Simulation summary

At the PET-OMat-S (machine-learned potential) level, AlCdSbSe in #160 shows a volume per atom of 30 Å³/atom.

According to DFT (LDA), CdHgMgMnO4 in #8 (remark: not the ground state) has a near-Fermi-level density of states (DOS, window half-width ≈ 0.2 eV) of 0.190 states/eV per atom, a spin polarization ratio near the Fermi energy of 58.84 % and a largest local spin magnetic moment μ_spin of 4.352 Bohr magnetons.

According to HSE06+D3, GaBr2I in C2/m (at 1 GPa) has a cell parameter a of 12.37 Å, a b-axis length of 7.516 Å, a length of lattice vector c of 7.424 Å, a mass per unit volume of 4.167 g/cc, a mean nearest-neighbor separation of 2.366 Å and a shortest Br–neighbor distance in the first coordination shell of 2.268 Å.

At the rVV10 level, Ag2ThBr6 (silver thorium bromide) in #162 shows a K0 of 19 GPa.

According to DFT-r2SCAN, Rh7Ga in Fm-3m (+2.4% uniaxial strain along [001], other dimensions held) has a near-Fermi-level density of states (DOS, window half-width ≈ 0.2 eV) of 1.051 states/eV per atom, a strain energy of 9.320 meV per atom and a longitudinal stress in uniaxial tension (+) or compression (−) of 8.700 GPa.

According to DFT-HSE06, Ca2Ga2Al2Se7S in Pm has a mixing energy relative to CaGaAlS4 and CaGaAlSe4 in the Cmcm structure of -0.044 meV per atom.

At the DFT-PBEsol level, Bi4SeTe5 in #12 shows a volume per atom of 34 Å³/atom.

At the DFT-HSE06 level, BeHgMg2S4 (beryllium mercury magnesium sulfide) in #160 shows a calculated minimum direct band gap of 2.296 eV.

At the DFT-HSE06 level, Ca4SeTe3 in Cmmm (+3% uniaxial strain along [010]) shows a calculated band gap of 2.4 eV.

At the DD-r2SCANH level, Sc2PbSnO6 in R3 shows a calculated band gap of 4.2 eV.

At the PET-MAD-S 1.6 (machine-learned potential) level, CdSeTe4Zn4 in #160 (-2.4% (10-10) biaxial strain) shows a strain energy of 9.156 meV per atom and a mean in-plane stress σ∥ (positive = tensile) of -2.158 GPa.

According to DFT-HSE06, MgScHf intermetallic in #129 has a formation energy of 0.0 eV per atom.